Computed values

## wurtzite zinc monoxide [P6_3mc, hexagonal], complex formed by an Ag atom occupying a Zn lattice site and a Mg atom occupying a Zn lattice site, charge +1, spin 1, about C1 symmetry, nucleus: Zn with 4 O at 1.95 to 2.02 Å, 3.41 Å from the atom with the most spin
PBEsol on HSE06 geometries results
remark: the isotropic part lacks core polarization
⁶⁷Zn isotropic hyperfine interaction A_iso: -3.94 MHz
axial component (A∥ − A_iso)/2 of the ⁶⁷Zn hyperfine tensor: -0.70 MHz